Computed values

- TiMoN2 (space group P-3m1, #164), on the lattice of HfMoN2: DFT-PBEsol (remark: doubtful) mean Fermi velocity 3.176 10⁵ m/s
- YGa2 (space group P6/mmm, #191): DFT-PBEsol (remark: doubtful) mean Fermi velocity 6.424 10⁵ m/s, elastic constant C33 96.03 GPa
- niobium-germanium (space group Pm-3m, #221): DFT-PBEsol (remark: doubtful) mean Fermi velocity 3.321 10⁵ m/s
- AlSi3 (space group P-6m2): DFT (LDA) (remark: doubtful) mean Fermi velocity 12.49 10⁵ m/s
- hexagonal close-packed silver, -3% biaxial strain in the (0001) plane, other dimensions held: revPBE+D3(BJ) mean Fermi velocity 13.40 10⁵ m/s, mean in-plane stress, positive in tension -10.12 GPa
- GaBAsBi (space group R3m, #160): rev-vdW-DF2 (remark: doubtful) mean Fermi velocity 8.700 10⁵ m/s
- CsCl-type MnPd: BLYP (remark: not the ground state; doubtful) mean Fermi velocity 5.018 10⁵ m/s
- InTaO2 (space group R-3m, #166), at 15 GPa: DFT (LDA) (remark: doubtful) mean Fermi velocity 6.868 10⁵ m/s
- TaNbP2 (space group P-6m2, #187), +1.5% biaxial strain in the (0001) plane: PBEsol+SOC mean Fermi velocity 3.322 10⁵ m/s
- hafnium nitride (space group P63/mmc, #194), +2.4% uniaxial strain along [0001]: DFT-PBEsol (remark: doubtful) mean Fermi velocity 5.125 10⁵ m/s
- Cu2SnPd (space group P-6m2, #187): DFT-PBE (remark: doubtful) mean Fermi velocity 6.770 10⁵ m/s
- Heusler FeCo2Ge: vdW-DF-cx mean Fermi velocity 2.338 10⁵ m/s, largest spin moment on one atom 2.807 μB
- Al2Ir (space group P4/mmm, #123): DFT-r2SCAN (remark: doubtful) mean Fermi velocity 9.855 10⁵ m/s
- hcp Mn (space group P63/mmc): DFT-PBE (remark: doubtful) mean Fermi velocity 2.843 10⁵ m/s
- Ti2SeS (space group Imm2, #44), -1.5% biaxial strain in the (100) plane: DFT-PBE mean Fermi velocity 2.340 10⁵ m/s, energy relative to the unstrained cell 6.140 meV/atom, mean in-plane stress, positive in tension -4.120 GPa
- CdSnSSe (space group Pmm2): DFT-PBEsol (remark: doubtful) mean Fermi velocity 6.224 10⁵ m/s